According to hybrid DFT (HSE06), Mo on Hf's site in monoclinic HfO2 (space group P21/c) (charge -1, spin 3/2, about C1 symmetry, nucleus: Hf with 7 O at 2.05 to 2.24 Å, 3.16 Å from the atom with the most spin) has a spin-up minus spin-down electron count in the atom's Voronoi cell of 0.003 electrons, a s-orbital spin population in the atom's PAW sphere of 0.001 electrons and a d-projected spin magnetization within the atom's PAW sphere of 0.001 electrons.
At the DD-PBE0 on HSE06 geometries level, Zn on Si's site next to interstitial Fe in diamond cubic Si (space group Fd-3m) (charge 0, spin 2, about Cs symmetry, nucleus: Si with 4 Si at 2.34 to 2.36 Å, 4.81 Å from the atom with the most spin, mean of 2 alike) shows a spin-up minus spin-down electron count in the atom's Voronoi cell of 0.039 electrons.
According to DD-PBE0 on HSE06 geometries, a H–vacancy defect pair ($\mathrm{H_{i}}$–$\mathrm{V_{N}}$) in sinoite (Si$_2$N$_2$O) (charge +1, spin 1/2, about C1 symmetry, nucleus: Si with 1 O at 1.66 Å and 3 N at 1.71 to 1.72 Å, 3.1 Å from the atom with the most spin) (remark: this charge is never the stable one) has a spin-up minus spin-down electron count in the atom's Voronoi cell of 0.005 electrons.
According to DD-PBE0 on HSE06 geometries, a vacancy of Si in 4H-SiC (space group P63mc) (4H polytype, charge -3, spin 1/2, on the quasi-cubic site of Si, about Cs symmetry, nucleus: C with 4 Si at 1.87 to 1.91 Å, 3.15 Å from the atom with the most spin) has a spin-up minus spin-down electron count in the atom's Voronoi cell of 0.020 electrons.
At the r²SCAN on HSE06 geometries level, a H–C defect pair ($\mathrm{H_{i}}$–$\mathrm{C_{Si}}$) in zinc blende Si$_{0.5}$Ge$_{0.5}$ (an ordered alloy, charge 0, spin 1/2, about C3v symmetry, nucleus: C with 1 H at 1.11 Å and 3 Ge at 2.05 Å, part of the defect, 3.27 Å from the atom with the most spin) shows a spin-up minus spin-down electron count in the atom's Voronoi cell of 0.065 electrons.
At the PBEsol on HSE06 geometries level, a vacancy–Ge defect pair ($\mathrm{V_{N}}$–$\mathrm{Ge_{Si}}$) in β-Si$_3$N$_4$ (charge 0, spin 1/2, on the N site with 3 Si at a mean 1.73 Å, about Cs symmetry, nucleus: Si with 3 N at 1.71 to 1.73 Å, 3.25 Å from the atom with the most spin) shows a spin-up minus spin-down electron count in the atom's Voronoi cell of 0.217 electrons.
According to DD-PBE0 on HSE06 geometries, Si-site Zn ($\mathrm{Zn_{Si}}$) in alpha-quartz SiO$_2$ (charge -1, spin 1/2, about C2 symmetry, nucleus: Si with 4 O at 1.58 to 1.63 Å, 1.58 Å from the atom with the most spin, mean of 2 alike) has a spin-up minus spin-down electron count in the atom's Voronoi cell of -0.001 electrons.
According to r²SCAN on HSE06 geometries, a C interstitial ($\mathrm{C_{i}}$) in cubic diamond (C) (charge +1, spin 1/2, about D2 symmetry, nucleus: C with 4 C at 1.51 to 1.55 Å, 2.19 Å from the atom with the most spin, mean of 4 alike) has a spin-up minus spin-down electron count in the atom's Voronoi cell of 0.002 electrons.